First-principles data

| formula | symmetry | theory | reflectance (450 nm) [%] | reflectance (550 nm) [%] | reflectance (633 nm) [%] | reflectance (650 nm) [%] |
|---|---|---|---|---|---|---|
| Ga2Al2Sn | I4/mmm | DFT (r2SCAN) | 82 | 83 | 80 | 80 |
| monoclinic intermetallic Ba$_2$Ga$_2$Al$_3$ | C2/m, monoclinic | DFT (r2SCAN) | 53 | 50 | 50 | 50 |
| SrCu6Si2 | P4/mmm | DFT (r2SCAN) | 52 | 57 | 61 | 62 |
| orthorhombic intermetallic BaNiAl$_4$ | Pmma, orthorhombic | DFT (r2SCAN) | 56 | 54 | 51 | 52 |
| orthorhombic lutetium nickel telluride (Lu$_7$Ni$_2$Te$_2$) | Imm2, orthorhombic | DFT (r2SCAN) | 43 | 42 | 46 | 46 |
| tetragonal intermetallic La$_2$Pd$_4$ZnAl$_3$ | P$\bar{4}$m2, tetragonal | DFT (r2SCAN) | 48 | 61 | 64 | 64 |
| Ta5Ru6Ge | Immm | DFT (r2SCAN) | 54 | 54 | 55 | 55 |
| orthorhombic intermetallic YZr$_3$ | Cmcm, orthorhombic | DFT (r2SCAN) | 60 | 62 | 61 | 60 |
| tetragonal intermetallic BaLa | P4/nmm, tetragonal | DFT (r2SCAN) | 60 | 59 | 60 | 61 |
| rhombohedral intermetallic PdPt$_4$Zn$_2$ | R$\bar{3}$m, rhombohedral | DFT (r2SCAN) | 58 | 63 | 68 | 69 |
| tetragonal titanium cobalt boride (Ti$_2$CoB$_2$) | P4/mbm, tetragonal | DFT (r2SCAN) | 53 | 51 | 49 | 49 |
| monoclinic intermetallic CaMgAuGa | C2/m, monoclinic | DFT (r2SCAN) | 57 | 58 | 62 | 63 |
| tetragonal intermetallic HfTiCuAu | P4mm, tetragonal | DFT (r2SCAN) | 55 | 57 | 55 | 53 |
| tetragonal intermetallic Mg$_3$Ni | P4$_2$/mnm, tetragonal | DFT (r2SCAN) | 66 | 59 | 57 | 57 |
| Cu₄S₂SeTe | I4̄, no. 82 | DFT (r2SCAN) | 16 | 73 | 82 | 83 |
| tetragonal yttrium copper gold silicide (Y$_2$CuAu$_3$Si$_4$) | P$\bar{4}$m2, tetragonal | DFT (r2SCAN) | 53 | 55 | 55 | 53 |
| monoclinic tungsten cobalt boride (WCoB) | P2$_1$/m, monoclinic | DFT (r2SCAN) | 56 | 58 | 59 | 60 |
| tetragonal intermetallic La$_3$AgIn$_2$ | P4/mmm, tetragonal | DFT (r2SCAN) | 54 | 60 | 60 | 60 |
| tetragonal intermetallic Nb$_7$W | I4/mmm, tetragonal | DFT (r2SCAN) | 57 | 55 | 57 | 57 |
| WIr2 | Pnma | DFT (r2SCAN) | 61 | 59 | 58 | 58 |
| Y2IrAuGa4 | Amm2 | DFT (r2SCAN) | 47 | 52 | 53 | 52 |
| orthorhombic Hf$_4$C$_2$Sb | Cmcm, orthorhombic | DFT (r2SCAN) | 39 | 42 | 49 | 50 |
| tetragonal palladium tin arsenide (Pd$_5$SnAs) | P4/mmm, tetragonal | DFT (r2SCAN) | 53 | 62 | 65 | 64 |
| BaAuGa2 | R-3m | DFT (r2SCAN) | 37 | 47 | 50 | 50 |
| Sr2Mg | P4/mmm | DFT (r2SCAN) | 58 | 46 | 65 | 69 |
| orthorhombic yttrium gold boride (Y$_2$AuB$_2$) | Cmmm, orthorhombic | DFT (r2SCAN) | 38 | 38 | 48 | 51 |
| hexagonal niobium manganese silicide (NbMnSi) | P$\bar{6}$2m, hexagonal | DFT (r2SCAN) | 49 | 51 | 53 | 53 |
| orthorhombic intermetallic NiCu$_2$Zn$_2$ | Cmmm, orthorhombic | DFT (r2SCAN) | 48 | 62 | 68 | 70 |
| orthorhombic intermetallic BaPt$_3$Ga$_5$ | Cmcm, orthorhombic | DFT (r2SCAN) | 46 | 52 | 64 | 66 |
| orthorhombic tantalum vanadium boride (Ta$_3$V$_3$B$_4$) | Amm2, orthorhombic | DFT (r2SCAN) | 49 | 52 | 54 | 54 |
| hexagonal intermetallic Mg$_{15}$Ga | P$\bar{6}$m2, hexagonal | DFT (r2SCAN) | 90 | 90 | 90 | 90 |
| orthorhombic magnesium copper silicide (MgCu$_3$Si$_2$) | Immm, orthorhombic | DFT (r2SCAN) | 51 | 35 | 49 | 53 |